Sr2CaPN (P4/mmm, no. 123) by r2SCAN + spin-orbit coupling (remark: The undoped crystal's own electrons and holes change the coefficient by 10 μV/K or more up to 10¹⁹ per cm³ at 900 K, and the second set's often at heavier doping and lower temperature too. Those values hang on the gap, and on giving electrons and holes the same relaxation time. r2SCAN usually makes a gap too narrow. HSE06 gives these bands a gap of 1.06 eV) → undoped conductivity over relaxation time (a, 600 K) 0.0063 ×10¹⁸ per Ω m s, undoped conductivity over relaxation time (a, 900 K) 0.097 ×10¹⁸ per Ω m s, undoped conductivity over relaxation time (c, 600 K) 0.0034 ×10¹⁸ per Ω m s, undoped conductivity over relaxation time (c, 900 K) 0.058 ×10¹⁸ per Ω m s